Calculated properties

Calculations on CsInW2O8 (P-3m1) with DFT (r2SCAN) (remark: without LO-TO splitting) yield a top zone-centre optical mode of 1019 cm^-1.
Calculations on In2O5Pb3Se (P4/mmm) with DFT (r2SCAN) yield a formation enthalpy of -1.23 eV/atom.
Calculations on GaMg2Pd2 (Immm) with DFT (PBEsol) yield a Debye temperature from elastic constants of 301.8 K.
Calculations on Cu3Zn2Al (Cmmm) with PET-OMat-S (machine-learned potential) yield a volume of 13.0 Å^3/atom.